First-principles data

[r²SCAN] YZn5Ga2 (space group Immm): unscreened free-electron (Drude) plasma energy = 5.04 eV, minimum unscreened plasma energy over polarizations = 4.69 eV, ħω of the lowest plasmon = 13.28 eV, −ε′/ε″ (633 nm) = 0.03, fraction of incident sunlight absorbed by an opaque specimen = 37 %, T_lum (film thickness 10 nm) = 16 %
[r²SCAN] Pt₅AgGe (space group P4/mmm, tetragonal): unscreened free-electron (Drude) plasma energy = 5.91 eV, minimum unscreened plasma energy over polarizations = 5.66 eV, ħω of the lowest plasmon = 22.67 eV, −ε′/ε″ (633 nm) = 0.61, fraction of incident sunlight absorbed by an opaque specimen = 30 %, T_lum (film thickness 10 nm) = 23 %
[r2SCAN+rVV10] Y₃SiTe₂ (space group C2/c, monoclinic): unscreened free-electron (Drude) plasma energy = 3.52 eV, minimum unscreened plasma energy over polarizations = 3.16 eV, ħω of the lowest plasmon = 1.07 eV, width of the transparent region above the plasmon frequency = 0.00 eV, fraction of incident sunlight absorbed by an opaque specimen = 63 %, T_lum (film thickness 10 nm) = 44 %
[r²SCAN] Hf₄GaGe₇ (space group I4̄m2, tetragonal): unscreened free-electron (Drude) plasma energy = 3.03 eV, minimum unscreened plasma energy over polarizations = 1.95 eV, ħω of the lowest plasmon = 18.21 eV, fraction of incident sunlight absorbed by an opaque specimen = 42 %, T_lum (film thickness 10 nm) = 15 %, spectral width of the hyperbolic regime = 0.00 eV
[r²SCAN] MoNiP₂ (space group P6₃/mmc, hexagonal): unscreened free-electron (Drude) plasma energy = 3.39 eV, minimum unscreened plasma energy over polarizations = 3.34 eV, ħω of the lowest plasmon = 21.95 eV, fraction of incident sunlight absorbed by an opaque specimen = 49 %, T_lum (film thickness 10 nm) = 22 %, spectral width of the hyperbolic regime = 0.00 eV
[r²SCAN] Y₂AuGa₇ (space group P4mm, tetragonal): unscreened free-electron (Drude) plasma energy = 3.20 eV, minimum unscreened plasma energy over polarizations = 1.75 eV, ħω of the lowest plasmon = 13.76 eV, −ε′/ε″ (633 nm) = 0.27, fraction of incident sunlight absorbed by an opaque specimen = 34 %, T_lum (film thickness 10 nm) = 16 %
[r²SCAN] LaCo₂As₂ (space group I4/mmm, tetragonal): unscreened free-electron (Drude) plasma energy = 3.98 eV, minimum unscreened plasma energy over polarizations = 3.69 eV, ħω of the lowest plasmon = 16.59 eV, fraction of incident sunlight absorbed by an opaque specimen = 49 %, T_lum (film thickness 10 nm) = 33 %, spectral width of the hyperbolic regime = 0.00 eV
[r²SCAN] Ta₆PtSn (space group Pm3̄, cubic): unscreened free-electron (Drude) plasma energy = 2.98 eV, ħω of the lowest plasmon = 20.80 eV, −ε′/ε″ (633 nm) = 0.07, fraction of incident sunlight absorbed by an opaque specimen = 39 %, T_lum (film thickness 10 nm) = 14 %, mean interband ε″ (800–2500 nm) = 41
[r²SCAN] BaF (barium monofluoride) (space group R3̄m, rhombohedral): unscreened free-electron (Drude) plasma energy = 1.73 eV, minimum unscreened plasma energy over polarizations = 1.65 eV, ħω of the lowest plasmon = 3.06 eV, width of the transparent region above the plasmon frequency = 0.00 eV, −ε′/ε″ (633 nm) = 0.62, fraction of incident sunlight absorbed by an opaque specimen = 52 %
[r²SCAN] LaSc₂Ag (space group P4/mmm, tetragonal): unscreened free-electron (Drude) plasma energy = 3.46 eV, minimum unscreened plasma energy over polarizations = 1.55 eV, ħω of the lowest plasmon = 11.21 eV, −ε′/ε″ (633 nm) = 0.10, fraction of incident sunlight absorbed by an opaque specimen = 38 %, T_lum (film thickness 10 nm) = 23 %
[r²SCAN] HfCu4Sn (space group F-43m): unscreened free-electron (Drude) plasma energy = 3.96 eV, ħω of the lowest plasmon = 15.18 eV, −ε′/ε″ (633 nm) = 0.59, fraction of incident sunlight absorbed by an opaque specimen = 33 %, T_lum (film thickness 10 nm) = 16 %, mean interband ε″ (800–2500 nm) = 50
[r²SCAN] Ca3Cu4Si4 (space group Immm): unscreened free-electron (Drude) plasma energy = 3.95 eV, minimum unscreened plasma energy over polarizations = 3.58 eV, ħω of the lowest plasmon = 14.84 eV, fraction of incident sunlight absorbed by an opaque specimen = 50 %, T_lum (film thickness 10 nm) = 38 %, spectral width of the hyperbolic regime = 0.00 eV